Simulation summary

| compound | system | method | remark | effective correlation energy U_eff at charge state +1 [eV] |
|---|---|---|---|---|
| an O vacancy near the interface of amorphous SiO2 on β-Ga2O3(-201) | 5.7 Å into the amorphous SiO2 from interface 1, at a site bonded to 2 Si | r²SCAN | one site in one model; not converged with the cell's size; the same calculation in HSE06 missed its lab check | -1.62 |